First-principles data

Calculations on a neutral Be-site vacancy (V_Be) in beryllia (Pm-3n) (supercell size: 48 atoms, chemical potential limit: O-rich) with MACE-MPA-0 (machine-learned potential) yield a defect formation energy of -0.62 eV.

Calculations on a slab model of the (001) surface of silver ferrite (film thickness ~10 Å, plane indexed on the ordered lattice, Cu replacing the outermost Ag atoms) with optPBE-vdW yield a total magnetic moment per atom of 0.78 Bohr magnetons per atom.